Simulation summary

one Mg adatom on the H-saturated 4H-SiC(0001) surface, a single H on each topmost Si atom by rev-vdW-DF2 (remark: the same calculation in r2SCAN+rVV10 missed its lab check on metal adatoms) -> adsorption energy from the free atom (negative if bound) -0.125 eV
Cr/Pt(100) (single adatom) by r2SCAN+rVV10 (remark: this method missed its lab check on metal adatoms) -> adsorption energy from the free atom (negative if bound) -4.397 eV
lone cobalt adatom on a pseudomorphic Ir monolayer film on Rh(111) by RPBE (remark: the same calculation in r2SCAN+rVV10 missed its lab check on metal adatoms; the added element's arrangement is assumed) -> adsorption energy from the free atom (negative if bound) -3.493 eV
atomic Zr on a single HfS2 sheet (1T polytype, isolated adatom) by PBEsol (remark: the same calculation in r2SCAN+rVV10 missed its lab check on metal adatoms) -> adsorption energy from the free atom (negative if bound) -6.166 eV
lone silicon adatom on monolayer WSe2 by PBEsol (remark: not checked against measurements) -> adsorption energy from the free atom (negative if bound) -1.293 eV
single W adatom on monolayer h-BN under 1.5% of biaxial tension by r2SCAN+rVV10 (remark: this method missed its lab check on metal adatoms; functionals disagree on its spin) -> adsorption energy from the free atom (negative if bound) -0.363 eV
lone iron adatom on monolayer WS2 by rev-vdW-DF2 (remark: the same calculation in r2SCAN+rVV10 missed its lab check on metal adatoms) -> adsorption energy from the free atom (negative if bound) -1.953 eV
a single Ni adatom on monolayer 1T-PtS2 by PBEsol (remark: the same calculation in r2SCAN+rVV10 missed its lab check on metal adatoms) -> adsorption energy from the free atom (negative if bound) -3.720 eV
a single Nb adatom on bare CoSi2(111), ending in a Si-Co-Si trilayer by RPBE (remark: the same calculation in r2SCAN+rVV10 missed its lab check on metal adatoms) -> adsorption energy from the free atom (negative if bound) -6.835 eV
a single P adatom on Pd(111) by RPBE (remark: not checked against measurements; the slab's magnetism may be an artefact) -> adsorption energy from the free atom (negative if bound) -4.910 eV
Ta/Cu(100) (single adatom, 3% biaxial tensile strain) by PBEsol (remark: the same calculation in r2SCAN+rVV10 missed its lab check on metal adatoms; the adatom is metastable, as it's lower once it enters or rearranges the surface; functionals disagree on its spin) -> adsorption energy from the free atom (negative if bound) -5.410 eV
a single W adatom on Mo(110) with Ru in a quarter of its top layer by r2SCAN+rVV10 (remark: this method missed its lab check on metal adatoms; the added element's arrangement is assumed) -> adsorption energy from the free atom (negative if bound) -6.745 eV
a single Fe adatom on bare monoclinic HfO2(-111) by rev-vdW-DF2 (remark: the same calculation in r2SCAN+rVV10 missed its lab check on metal adatoms; the adatom is metastable, as it's lower once it enters or rearranges the surface; functionals disagree on its spin) -> adsorption energy from the free atom (negative if bound) -1.950 eV
a single Ni adatom on Re(0001) by RPBE (remark: the same calculation in r2SCAN+rVV10 missed its lab check on metal adatoms) -> adsorption energy from the free atom (negative if bound) -3.841 eV
Cu/Al(111) (single adatom, 3% biaxial tensile strain) by RPBE (remark: the same calculation in r2SCAN+rVV10 missed its lab check on metal adatoms) -> adsorption energy from the free atom (negative if bound) -2.527 eV
Sb/Ag(100) (single adatom) by RPBE (remark: not checked against measurements) -> adsorption energy from the free atom (negative if bound) -2.531 eV
lone Au adatom on 3% biaxially compressed Ru(0001) by RPBE (remark: the same calculation in r2SCAN+rVV10 missed its lab check on metal adatoms) -> adsorption energy from the free atom (negative if bound) -2.659 eV
Ge/Ti(0001) (single adatom) by PBEsol (remark: not checked against measurements; the program warned about an electronic state) -> adsorption energy from the free atom (negative if bound) -5.033 eV
lone Hf adatom on the bare (010) face of NiSi (space group No. 62 in the Pnma setting, b shortest) by RPBE (remark: the same calculation in r2SCAN+rVV10 missed its lab check on metal adatoms; a lower site may have been missed; the adatom is metastable, as it's lower once it enters or rearranges the surface; the thin slab distorts; the surface is metastable, as it has a lower form) -> adsorption energy from the free atom (negative if bound) -6.260 eV
a single O adatom on bare TiC(100) by r2SCAN+rVV10 (remark: not checked against measurements) -> adsorption energy from the free atom (negative if bound) -5.339 eV
single Os adatom on Cl-terminated Si(111) (one Cl per surface Si atom) by HSE06+D3(BJ)//r2SCAN+rVV10 (remark: the same calculation in r2SCAN+rVV10 missed its lab check on metal adatoms; the adatom is metastable, as it's lower once it enters or rearranges the surface; it lies within the top layers, so is no ordinary adatom; the program warned about an electronic state; may depend on the cell and k-mesh) -> adsorption energy from the free atom (negative if bound) -4.533 eV
a single In adatom on bare RuAl(110) by rev-vdW-DF2 (remark: the same calculation in r2SCAN+rVV10 missed its lab check on metal adatoms) -> adsorption energy from the free atom (negative if bound) -3.285 eV